{"compound": "rhombohedral CuAu4", "space_group": "R-3m", "system": "point defect Ag_Au (next to 12 Au), substitution level 1/28", "method": "PBE", "density of states within about 0.4 eV of the Fermi level [states/eV per atom]": 0.308}
{"compound": "rock salt zirconium nitride", "space_group": "Fm-3m", "system": "point defect Hf_Zr, substitution level 1/16", "method": "LDA", "density of states within about 0.4 eV of the Fermi level [states/eV per atom]": 0.320}
{"compound": "rhombohedral TaTiCN", "space_group": "R3m", "system": "point defect P_N, x_P = 25%", "method": "PBEsol", "density of states within about 0.4 eV of the Fermi level [states/eV per atom]": 0.326}
{"compound": "tetragonal In6ZrSr", "space_group": "P4/mmm", "system": "point defect Al_In (next to 8 In, 2 Sr and 2 Zr), x_Al = 16.7%", "method": "r²SCAN", "density of states within about 0.4 eV of the Fermi level [states/eV per atom]": 0.439}